Computed values

## [VF2(OH)(H2O)3] in water, S = 1 state in an octahedral environment
ωB97M-V/SMD//B3LYP-D4 with no outer waters results
intrinsic atomic orbital charge on V: 1.48 e
mean intrinsic atomic orbital charge per F ligand: -0.68 e
mean intrinsic atomic orbital charge per water ligand: 0.14 e
intrinsic atomic orbital charge on the hydroxide ligand: -0.53 e
intrinsic atomic orbital charge on the most positive H: 0.435 e
spin population on V: 1.96